r2SCAN+rVV10 predicts that SnSr₃I₂ [Immm] has a cell volume per atom of 40 Å^3/atom.
r2SCAN+U predicts that NiTe₂O₅ [Pnma] has a net magnetic moment μ of 0.0 Bohr magnetons per atom.
HSE06 gives melilite-type Be₂LiNa₂F₇ a theoretical E_gap of 9.4 eV.
HSE06 gives w-boron nitride a theoretical E_gap of 6.5 eV. Measurements on BN (hexagonal, P63/mmc) find a band gap of 5.9 eV (direct).
r2SCAN+rVV10 predicts that cesium zirconate [Cmcm] has a pressure derivative of the average refractive index (dn/dP) of 11.17 10⁻³ per GPa, a maximum stress-optic coefficient of 5.67 per TPa, a maximum acousto-optic figure of merit M2 for longitudinal waves of 8.17 10⁻¹⁵ s³/kg and a maximum n⁷p²/(ρv) for Brillouin scattering of 120 10⁻⁹ m² s/kg.
r2SCAN+rVV10 gives ordered BeTe₀.₂₅Se₀.₇₅ [P4̄3m] (temperature: 300) a κL along the highest-κ direction at 300 K (r2SCAN, BTE) of 49.59 W/(m K), an isotope-pure κph at T = 300 K, averaged over directions (BTE, r2SCAN) of 76.43 W/(m K), a four-phonon scattering fraction for heat-carrying modes at 300 K from the Boltzmann transport equation with r2SCAN of 5.9 %, a cutoff MFP giving half of the total lattice thermal conductivity at 300 K by the BTE with the r2SCAN meta-GGA of 144.8 nm, a r2SCAN phonon thermal conductivity in the a direction at 300 K from Boltzmann transport theory of 49.59 W/(m K) and a BTE-calculated b-direction phonon thermal conductivity κph at 300 K in r2SCAN of 49.59 W/(m K).
r2SCAN+U predicts that PdCuO₂ [Pmna] has a formation energy per atom of -0.8 eV/atom.
LDA predicts that SnAlSr [P6₃mc] has a formation energy per atom of -0.5 eV/atom.